Computed values

Crystal, Functional, Remark, Result
Pnnm Pd2B(010) on I4/mmm Ca4Bi2O(001), r2SCAN+rVV10, this method failed a lab check: work of separation, separation work 1.72 J/m2
hexagonal NbSi2(10-10)/orthorhombic Sb2Se3(100), r2SCAN+rVV10, this method failed a lab check: work of separation, separation work 1.46 J/m2
cubic CaS(100)/perovskite GdScO3(001), r2SCAN+rVV10, -, separation work 0.97 J/m2; shortest film–substrate distance 2.29 Å; interface dipole Δ -0.57 eV
Cmcm HfSi2(010) on R3m GeTe(11-20), r2SCAN+rVV10, this method failed a lab check: work of separation, separation work 1.85 J/m2